| formula | symmetry | system | theory | remark | CBM effective mass [m₀] |
|---|---|---|---|---|---|
| ZrPt2S2Se4 | Cm | ultrathin sheet, layer number N = 1 | optB88-vdW | - | 0.74 |
| magnesium tungsten oxide (MgWO4) | C2/c | ultrathin sheet, N = 2 layers | rev-vdW-DF2 | - | 2.11 |
| cesium rubidium chromium selenide (CsRb2Cr3Se6) | Cm | - | r2SCAN | doubtful | 0.48 |
| Mg2ZnCd3Se4Te2 | Cm | - | r2SCAN | - | 0.14 |